Simulation summary

According to r2SCAN+rVV10, W adatom on monolayer WS2, biaxial tensile strain ε = 1.5%, single-adatom limit (remark: the adatom is metastable, as it's lower once it enters or rearranges the surface) has a nearest-neighbour distance to S at the preferred adsorption site of 2.42 Å, an elevation above the unadsorbed surface's outermost atom at the energetically lowest site of 1.51 Å, a Bader charge at the lowest-energy site of 0.63 e and an adatom local spin magnetic moment, magnitude, by Hirshfeld analysis at the energetically most favourable site of 4.01 μ_B.
According to r2SCAN+rVV10, a single tungsten adatom supported on monolayer PtS2 in the 1T phase has a closest S separation at the diffusion saddle point (lowest-barrier hop) of 2.24 Å, a saddle-point height over the outermost atom of the clean surface, lowest-energy hopping path of 1.02 Å, a Bader charge at the saddle point of the lowest-barrier hop of 1.03 e and an absolute Hirshfeld spin moment of the adatom at the saddle point of the easiest hop of 2.97 μ_B.
At the r2SCAN+rVV10 level, a single Cr adatom on monolayer 1T-SnS2 shows a nearest-neighbour distance to S at the preferred adsorption site of 2.32 Å, an elevation above the unadsorbed surface's outermost atom at the energetically lowest site of 0.34 Å, a Bader charge at the lowest-energy site of 1.05 e and an adatom local spin magnetic moment, magnitude, by Hirshfeld analysis at the energetically most favourable site of 3.47 μ_B.
According to r2SCAN+rVV10, a single Pt adatom on Pt(111) at an S coverage of 0.25 ML (remark: the program warned about an electronic state; the added element's arrangement is assumed) has a nearest-neighbour distance to S at the preferred adsorption site of 2.26 Å, an elevation above the unadsorbed surface's outermost atom at the energetically lowest site of 0.47 Å, a Bader charge at the lowest-energy site of 0.10 e and an adatom local spin magnetic moment, magnitude, by Hirshfeld analysis at the energetically most favourable site of 0.00 μ_B.
At the r2SCAN+rVV10 level, a single tantalum adatom supported on monolayer HfS2 in the 1T phase shows a closest S separation at the diffusion saddle point (lowest-barrier hop) of 2.29 Å, a saddle-point height over the outermost atom of the clean surface, lowest-energy hopping path of 0.27 Å, a Bader charge at the saddle point of the lowest-barrier hop of 1.00 e and an absolute Hirshfeld spin moment of the adatom at the saddle point of the easiest hop of 0.27 μ_B.